{"formula": "Ba2La4SO7", "sg": "#160", "case": "biaxially strained by +1.5% in the (0001) plane", "xc": "DFT (r2SCAN)", "remark": "without LO-TO splitting", "highest-frequency Γ mode without LO–TO splitting [cm^-1]": 453}
{"formula": "Sr2ZrTiO6", "sg": "#12", "case": "biaxially strained by +1.6% in the (001) plane", "xc": "DFT-PBEsol", "remark": "without LO-TO splitting", "highest-frequency Γ mode without LO–TO splitting [cm^-1]": 786}